First-principles data

formula & space group & case & theory & remark & result \\
\hline
TaN & P$\bar{6}$m2, #187 & cleavage fracture on a (10$\bar{1}$0) plane decorated with Mo_Ta substitutional defects, WC-type crystal split between planes 1.70 Å apart, Mo at 2.95 per nm² (1 per 4 primitive cells of the plane), no net charge, one half N-terminated and the other Ta-terminated, Mo found on the Ta-terminated half after relaxation & r2SCAN & r2SCAN probably overstates the clean faces' magnetism & q$_{Bader}$(Mo) 0.97 e; closest Mo-N contact 2.124 Å; vertical position of Mo with respect to the outermost host atom (positive outward) -0.51 Å \\
CF$_4$ on the bare copper (100) surface & - & molecular adsorbate, areal density 0.99 nm⁻² & r2SCAN+rVV10 & - & net Bader charge of the adsorbate -0.05 e; adsorbate-induced work function change -0.13 eV \\
wurtzite GaN & P63mc & Cd on Ga's site next to Cd on Ga's site, charge -1, spin 1/2, about Cs symmetry & HSE06 & - & total spin-up minus spin-down population of the Cd atoms 0.06 electrons; total spin-up minus spin-down population of the Ga atoms -0.02 electrons; total spin-up minus spin-down population of the N atoms 0.96 electrons \\
sapphire (Al$_2$O$_3$) & - & complex of Ca incorporated on the Al sublattice and interstitial Cu, charge +1, spin 1/2, about C1 symmetry, nucleus: Ca with 6 O at 2.06 to 2.31 Å, part of the defect, 3.86 Å from the atom with the most spin & DD-PBE0 on HSE06 geometries & the isotropic part lacks core polarization & isotropic ⁴³Ca hyperfine coupling a -0.82 MHz; anisotropic ⁴³Ca hyperfine constant b (A∥ = a + 2b) -0.30 MHz \\
hydroxylated m-HfO$_2$($\bar{1}$11) slab with 2.3 singly coordinated and 2.3 bridge-bonded OH groups per nm² of surface & - & surface O atom (bonded to H and Hf, and to Hf of the adsorbate; accepting an H bond from O; 0.1 Å above the adsorbate-free surface's top heavy atom) beside intact adsorbed Hf(OiPr)4, surface concentration Γ = 0.57 nm⁻² & HSE06 ΔSCF on r2SCAN+rVV10 geometries & its lab check passed, but had no case like this & E$_B$(O 1s) (adsorbate-free surface E$_{vac}$ = 0, calibrated to one experimental line) 536.75 eV; O 1s CLS relative to the substrate component 1.55 eV \\
amorphous In-Ga-Zn-O (In:Ga:Zn = 4:2:3) & - & metal with a share of the trapped electrons at an O vacancy (charge 0) & r2SCAN ΔSCF & not checked against measurements; a learned potential made the glass; some sites may ionize in a larger cell; some sites include a lasting rearrangement of the glass & mean In 3d core-level binding-energy shift over 24 In sites (relative to the In mean in the defect-free film) -0.32 eV; lower end of the range of In 3d binding-energy shifts ΔE$_b$ at 24 In sites (zero at the In mean of the film without defects) -0.87 eV; In 3d core-level binding energy shift relative to the In average in the defect-free film (maximum over 24 sites where the atom is In) 0.09 eV; 1σ width of the In 3d core-level shift (CLS) distribution for the 24 sites where that species is In 0.24 eV; average In 3d binding energy shift of the 4 In atoms coordinated by 3 O, with respect to the In average in the defect-free film -0.20 eV; average In 3d binding energy shift of the 13 In atoms coordinated by 4 O, with respect to the In average in the defect-free film -0.32 eV \\
a Si dangling bond (backed by two Si and one O) with added OH near the interface of Al2O3 on Si(001) & - & 0.6 Å into the Si from interface 1, the upper (001) face of Si against Al2O3 & r2SCAN & one site in one model; the site was built around H, so may be tight; a lower structure may be missing; not checked against measurements & reaction energy for passivation exchanging atoms with gas-phase O$_2$ and H$_2$, Fermi level at mid-gap of Si, exothermic negative -4.55 eV; reaction energy ΔE of defect + H$_2$O → passivated defect + 1/2 H$_2$ (Fermi level at Si midgap, negative when exothermic) -2.07 eV \\
InP & - & complex of Se incorporated on the P sublattice and an In vacancy, charge -1, spin 1/2, about Cs symmetry, nucleus: P with 3 In at 2.51 to 2.53 Å, 4.02 Å from the atom with the most spin, mean of 2 alike & HSE06 & the isotropic part lacks core polarization & ³¹P A-tensor principal component of least magnitude 50.2 MHz; ³¹P A-tensor principal component of second-largest magnitude 50.7 MHz; ³¹P A-tensor principal component of greatest magnitude 70.2 MHz \\
bare C54-TiSi2(001) & - & recoil ejection of Si from the surface, kick 25° from the outward normal at a random open azimuth to the Si atom, which has 4 Si-Ti and 3 Si-Si bonds to the surface and is outermost, 1.57 nm² cell at 0 K, one trajectory after a recoil of 8.072 eV & r2SCAN molecular dynamics & - & normal translational energy E$_n$ of Si at time 67.03 fs 1.62 eV; normal translational energy E$_n$ of Si at time 84.95 fs 1.02 eV; normal translational energy E$_n$ of Si at time 104.61 fs 0.67 eV; normal translational energy E$_n$ of Si at time 130.42 fs 0.48 eV \\
(101)-oriented alpha-cristobalite SiO$_2$ with 4.9 Q3 Si-OH surface sites per nm² & - & band of the Si-O stretch of OH bonded to Si (one mode per cell) at the reacting site after the step O-HfCl3* + H2S → O-HfCl2(SH)* + HCl (earlier: HfCl4 binds at O-H and loses Cl as HCl), cell covering 1.6 square nanometres & rev-vdW-DF2 & the product may have lower forms & d$_{avg}$ of the bonds involved in the stretching mode 1.628 Å \\
hydroxylated bixbyite In2O3(111), with 3.4 bridging OH per nm² & - & reaction O-H* + Ti(OiPr)4 → O-Ti(OiPr)3* + iPrOH (first ligand exchange), 1.78 nm² cell & ωB97M-V//r2SCAN+rVV10 & not checked against measurements; a more strongly bound state lies off this path & adsorption energy prior to reaction, negative for binding -2.45 eV \\
diffusion of Ta along the (10$\bar{1}$3)[1$\bar{2}$10] symmetric tilt GB in hcp Ru & - & - & r2SCAN & this method missed its lab check & segregation energy from the energetically most favorable site in bulk ruthenium (negative if exothermic) -0.58 eV \\